Computed values

PBEsol+D3 run on Mg2Cd3Te5 [R3m, rhombohedral], (11-20) face, film thickness 4.6 Å (remark: doubtful: it includes the strain energy of another functional's geometry) finished: surface energy = 0.41 J/m²
LDA run on BeCd3S4 [I-42m, tetragonal], (100) face, film thickness 11.2 Å (remark: doubtful: it includes the strain energy of another functional's geometry) finished: surface energy = 1.34 J/m²
r2SCAN run on PtNi2Sn4 [R-3m, rhombohedral], (0001) face, film thickness 8.9 Å finished: surface energy = 0.93 J/m²
HSE06 run on Ti3W4 [Fmm2, orthorhombic], (100) face, film thickness 7.9 Å (remark: doubtful: it includes the strain energy of another functional's geometry) finished: surface energy = 3.10 J/m²
PBEsol run on Cs2TlMnCl6 [Fm-3m, cubic], (110) face, film thickness 14.9 Å finished: surface energy = 0.16 J/m²
PBEsol run on KBiSSe [R3m, rhombohedral], (11-20) face, film thickness 4.2 Å finished: surface energy = 0.26 J/m²
rMS-RPBEl run on RhIn2 [Fm-3m, cubic], (111) face, film thickness 10.9 Å finished: surface energy = 0.81 J/m²
EAM (force field) run on L12 AuCu3, (311) face, film thickness 4.5 Å finished: surface energy = 1.52 J/m²
HSE12s run on calcium orthostannate [Pbam, orthorhombic], (100) face, film thickness 14.3 Å (remark: doubtful: it includes the strain energy of another functional's geometry) finished: surface energy = 1.73 J/m²
r²SCAN+SOC run on La3Al3Si [Imm2, orthorhombic], (010) face, film thickness 4.4 Å (remark: doubtful: it includes the strain energy of another functional's geometry) finished: surface energy = 1.13 J/m²
SevenNet-0 (machine-learned potential) run on Ba2RhNi2 [R-3m, rhombohedral], (11-20) face, film thickness 8.5 Å finished: surface energy = 0.69 J/m²
PET-OMAD-S (machine-learned potential) run on V3W3Mo2 [Immm, orthorhombic], (100) face, film thickness 6.1 Å (remark: doubtful: the cells may differ in a second way, such as a distortion that only some of them made, so their differences needn't come from the stated change) finished: surface energy = 3.51 J/m²
PBEsol run on Ni3Cu4 [C2/m, monoclinic], (100) face, film thickness 4.1 Å finished: surface energy = 2.12 J/m²
HSE12s run on GdNi4As2 [P4_2/mnm, tetragonal], (001) face, film thickness 9.3 Å (remark: doubtful: it includes the strain energy of another functional's geometry) finished: surface energy = 1.28 J/m²
PBEsol run on half-Heusler VRuSb [F-43m], (110) surface, 10.6 Å film finished: surface energy = 1.92 J/m²
optB88-vdW run on InGa2P2Sb [Imm2, orthorhombic], (010) face, film thickness 10.3 Å (remark: doubtful: it includes the strain energy of another functional's geometry) finished: surface energy = 0.69 J/m²
r²SCAN+D3(BJ)-ATM run on LaAuZn2 [Cmcm], (001) surface, 13.5 Å film (remark: doubtful: it includes the strain energy of another functional's geometry) finished: surface energy = 1.26 J/m²
sX-LDA run on AuCu3-type YTl3 [Pm-3m, cubic], (111) face, film thickness 10.8 Å (remark: doubtful: it includes the strain energy of another functional's geometry) finished: surface energy = 0.69 J/m²
PBEsol run on TiCoGe2 [P4/nmm, tetragonal], (100) face, film thickness 3.7 Å finished: surface energy = 1.51 J/m²
PBEsol run on FePt2 [I4/mmm, tetragonal], (001) face, film thickness 11.3 Å finished: surface energy = 1.86 J/m²
MS2 run on ScWN3 [P21/m], (001) surface, 15.0 Å film (remark: doubtful: it includes the strain energy of another functional's geometry) finished: surface energy = 1.08 J/m²
r2SCAN run on Mg3PtGa3Ge2 [P-62m, hexagonal], (10-10) face, film thickness 5.8 Å finished: surface energy = 0.90 J/m²
mBEEF run on Ag2Cu4Al [R3m, rhombohedral], (11-20) face, film thickness 6.8 Å (remark: doubtful: it includes the strain energy of another functional's geometry) finished: surface energy = 0.96 J/m²
r2SCAN run on TaRu [Cmmm, orthorhombic], (010) face, film thickness 10.1 Å finished: surface energy = 3.00 J/m²
r2SCAN run on Mg2NF [I4_1/amd, tetragonal], (110) face, film thickness 8.9 Å finished: surface energy = 2.30 J/m²
r2SCAN run on YMoN3 [Ama2, orthorhombic], (100) face, film thickness 5.6 Å finished: surface energy = 1.45 J/m²
r2SCAN run on Mg3CuAl3Ge2 [P-62m, hexagonal], (10-10) face, film thickness 17.4 Å finished: surface energy = 0.83 J/m²
PET-MAD-S 1.6 (machine-learned potential) run on AgAl3 [P4/nmm], (100) surface, 8.6 Å film finished: surface energy = 1.12 J/m²
HSE06 run on V3CoNi2 [P4/mmm], (101) surface, 9.8 Å film (remark: doubtful: it includes the strain energy of another functional's geometry) finished: surface energy = 3.20 J/m²
LDA run on Ag8Sn [I4/mmm], (001) surface, 6.1 Å film (remark: doubtful: it includes the strain energy of another functional's geometry) finished: surface energy = 1.17 J/m²
HSE06 run on Pd3AgTe [P21/m], (010) surface, 4.7 Å film (remark: doubtful: it includes the strain energy of another functional's geometry) finished: surface energy = 0.74 J/m²
TM run on ScAuAg [I4mm, tetragonal], (110) face, film thickness 7.4 Å (remark: doubtful: it includes the strain energy of another functional's geometry) finished: surface energy = 1.45 J/m²